Sc3Rh2Pt (space group P4/mmm), (101) surface, 9.1 Å film; AM05 (remark: doubtful: it includes the strain energy of another functional's geometry); surface energy: 2.11 J/m^2
Mo<sub>2</sub>C (molybdenum hemicarbide) (space group No. 162), (10-10) surface, film thickness 18.0 Å; hybrid DFT (HSE06) (remark: doubtful: it includes the strain energy of another functional's geometry); surface energy: 3.34 J/m^2
ZrSbSe (100) (space group No. 71), film thickness 5.6 Å; DFT-PBEsol; surface energy: 1.11 J/m^2
PdAuSn (space group I4mm), (110) surface, 15.0 Å film; DFT-PBEsol; surface energy: 0.62 J/m^2
TcUC<sub>2</sub> (001) (space group No. 62), film thickness 11.0 Å; hybrid DFT (HSE06) (remark: doubtful: it includes the strain energy of another functional's geometry); surface energy: 2.86 J/m^2
GaInTe<sub>3</sub> (001) (space group No. 14), film thickness 22.1 Å; r2SCAN+rVV10; surface energy: 0.42 J/m^2
TiAg2Cu3Al4 (space group Cm), (010) surface, 8.3 Å film; r2SCAN+D3(BJ)-ATM; surface energy: 1.35 J/m^2
FrYO2 (space group P63/mmc), (11-20) surface, 7.1 Å film; PET-MAD-S 1.6 (machine-learned potential); surface energy: 0.50 J/m^2
Al<sub>5</sub>Rh<sub>4</sub>Ti (110) (space group No. 123), film thickness 4.2 Å; HISS (remark: doubtful: it includes the strain energy of another functional's geometry); surface energy: 2.21 J/m^2
CuAu<sub>2</sub>Sc<sub>3</sub> (110) (space group No. 123), film thickness 9.4 Å; hybrid DFT (HSE06) (remark: doubtful: it includes the strain energy of another functional's geometry); surface energy: 1.28 J/m^2
Al<sub>6</sub>AsSb<sub>5</sub> (100) (space group No. 5), film thickness 19.3 Å; DFT (LDA) (remark: doubtful: it includes the strain energy of another functional's geometry); surface energy: 0.70 J/m^2
SrZn2AlSi (space group I4mm), (100) surface, 6.4 Å film; hybrid DFT (HSE06) (remark: doubtful: it includes the strain energy of another functional's geometry); surface energy: 0.98 J/m^2
PtSrRa<sub>2</sub>O<sub>6</sub> (110) (space group No. 225), film thickness 12.1 Å; DFT (r2SCAN); surface energy: 0.98 J/m^2
Ca2ZrO4 (space group Pbam), (010) surface, 14.7 Å film; DFT (r2SCAN); surface energy: 1.27 J/m^2
NiHf<sub>2</sub> (100) (space group No. 140), film thickness 9.5 Å; hybrid DFT (HSE06) (remark: doubtful: it includes the strain energy of another functional's geometry); surface energy: 2.21 J/m^2
ZnNiY<sub>2</sub> (110) (space group No. 225), film thickness 9.7 Å; DFT (LDA) (remark: doubtful: it includes the strain energy of another functional's geometry); surface energy: 1.36 J/m^2
ReLaK<sub>2</sub>N<sub>4</sub> (100) (space group No. 82), film thickness 15.2 Å; optPBE-vdW (remark: doubtful: it includes the strain energy of another functional's geometry); surface energy: 0.40 J/m^2
B2 VRu (space group Pm-3m), (110) surface, 12.6 Å film; SOGGA (remark: doubtful: it includes the strain energy of another functional's geometry); surface energy: 2.80 J/m^2
scheelite-type YVO4 (space group I41/a), (101) surface, 13.7 Å film; PET-OMat-S (machine-learned potential); surface energy: 0.87 J/m^2
Ag3AsS4 (space group I-42m), (100) surface, 11.3 Å film; DFT (LDA) (remark: doubtful: it includes the strain energy of another functional's geometry); surface energy: 0.51 J/m^2
MnNbTaB<sub>4</sub> (010) (space group No. 44), film thickness 6.4 Å; MACE-MPA-0 (machine-learned potential); surface energy: 2.79 J/m^2
TiAl8 (space group I4/mmm), (110) surface, 12.2 Å film; DFT-PBEsol; surface energy: 1.10 J/m^2
orthorhombic FeLuO<sub>3</sub> (001) (space group No. 62), film thickness 10.1 Å; SevenNet-0 (machine-learned potential); surface energy: 1.25 J/m^2
Mo<sub>2</sub>Ti (0001) (space group No. 164), film thickness 8.3 Å; PET-MAD-S 1.6 (machine-learned potential); surface energy: 3.53 J/m^2